DFT results

cubic Co2MnGa(100)/PbFCl-type lanthanum fluorosulfide (101), fit 2 was studied in r2SCAN+rVV10, where its shortest interfacial contact distance equals 2.16 Å and its interface dipole equals 0.0994 eV. Within r2SCAN+rVV10, hexagonal molybdenum phosphide (10-10)/cubic carbon(100) is found to have a shortest interfacial contact distance of 1.79 Å and an interface dipole of 0.0324 eV. hexagonal magnesium(0001)/monoclinic CuNbO3(021) was studied in r2SCAN+rVV10, where its shortest interfacial contact distance equals 1.91 Å and its interface dipole equals -0.719 eV. Within r2SCAN+rVV10, tetragonal niobium phosphide (101)/cubic potassium hexachlorostannate (111), fit 3 is found to have a shortest interfacial contact distance of 2.57 Å and an interface dipole of -0.0689 eV. fcc nickel(110)/orthorhombic calcium metaborate (001) was studied in r2SCAN+rVV10, where its shortest interfacial contact distance equals 1.97 Å and its interface dipole equals 1.13 eV. orthorhombic calcium titanate (010)/orthorhombic molybdenum trioxide (100) was studied in r2SCAN+rVV10, where its shortest interfacial contact distance equals 2.42 Å. Within r2SCAN+rVV10, monoclinic tantalum diantimonide (20-1)/hexagonal boron nitride (0001) is found to have a shortest interfacial contact distance of 3.64 Å and an interface dipole of 0.394 eV. tetragonal yttrium disilicide (001)/rhombohedral lanthanum aluminate (01-12) was studied in r2SCAN+rVV10, where its shortest interfacial contact distance equals 1.67 Å. Within r2SCAN+rVV10, cubic titanium nitride (100)/tetragonal AlInP2(100) [zincblende (110)] is found to have a shortest interfacial contact distance of 2.68 Å and an interface dipole of -1.60 eV. cubic cobalt monosilicide (110)/cubic sodium sulfide (110) was studied in r2SCAN+rVV10, where its shortest interfacial contact distance equals 2.21 Å and its interface dipole equals 2.59 eV. hexagonal niobium diselenide (0001)/rhombohedral LiRhO2(0001) was studied in r2SCAN+rVV10, where its shortest interfacial contact distance equals 2.69 Å and its interface dipole equals 3.13 eV. Within r2SCAN+rVV10, tetragonal diplatinum silicide (112)/half-Heusler yttrium platinum antimonide (110) is found to have a shortest interfacial contact distance of 2.45 Å and an interface dipole of 1.67 eV.